Calculated properties

* CrZn8 (space group No. 139): PBEsol+DMFT maximum long-time d-shell magnetic moment in the paramagnetic phase 3.284 μ_B, maximum short-time (τ = 0) d-shell moment 3.519 μ_B